Simulation summary

r2SCAN ΔSCF on HSE06 geometries predicts that an Al atom (bonded to 3 O at 1.74 to 1.82 Å and 2 Al at 2.54 to 2.84 Å; 1.5 Å from the defect's centre; 4.3 Å into the amorphous Al2O3 from the interface) at an O vacancy (charge 0; 3.7 Å into the amorphous Al2O3 from the interface) in a stack of amorphous SiO₂ with an amorphous Al₂O₃ overlayer (remark: atoms' shifts narrowly missed their lab check; one small model of the interface; the frozen core made Al's shifts 12% off in test molecules) has an Al 2p BE shift (reference: mean peak position inside the amorphous Al₂O₃, defect absent) of -1.50 eV.

PBEsol ΔSCF on HSE06 geometries gives an Al atom (bonded to 4 O at 1.73 to 1.86 Å; 1.9 Å from the defect's centre; 0.2 Å into the amorphous InGa3Zn2O8 from the interface) at N on O's site with added H (charge +4; spin moment 2 μB; 0.4 Å into the amorphous InGa3Zn2O8 from the interface) in a stack of amorphous InGa₃Zn₂O₈ with an amorphous Al₂O₃ overlayer (remark: atoms' shifts narrowly missed their lab check; one small model of the interface; the mean of any spin-split line; includes a wider rearrangement of the stack; an unsure alignment; the frozen core made Al's shifts 12% off in test molecules; includes this model's interface dipole) an Al 2p BE shift (reference: mean peak position inside the amorphous Al₂O₃, defect absent) of 0.19 eV.

PBEsol ΔSCF on HSE06 geometries gives an Al atom (bonded to 4 O at 1.69 to 1.97 Å; 2.8 Å from the defect's centre; 3.4 Å into the amorphous Al2O3 from the interface) at an O vacancy (charge +2; 0.8 Å into the amorphous Al2O3 from the interface) in a stack of Al2O3 on cation-terminated In0.5Ga0.5As(001) (remark: atoms' shifts narrowly missed their lab check; one small model of the interface; the alloy is an ordered stand-in; atoms move off their sites; the frozen core made Al's shifts 12% off in test molecules) an E_B(Al 2p, with defect) − E_B(Al 2p, same atom without defect) of 0.91 eV, an initial-state term of ΔE_B(Al 2p) relative to the same atom in the defect-free model of 0.69 eV and a final-state relaxation contribution to the Al 2p BE shift vs. the same atom with no defect of 0.22 eV.

HSE06 ΔSCF gives an Al atom (bonded to 4 O at 1.72 to 1.77 Å; 2.0 Å from the defect's centre; 1.1 Å into the amorphous Al2O3 from the interface) at an O vacancy (charge +2; 0.5 Å into the amorphous Al2O3 from the interface) in a stack of amorphous ZrO2 on amorphous Al2O3 (remark: atoms' shifts narrowly missed their lab check; one small model of the interface; includes a wider rearrangement of the stack; the frozen core made Al's shifts 12% off in test molecules) an Al 2p BE shift (reference: mean peak position inside the amorphous Al₂O₃, defect absent) of 0.06 eV.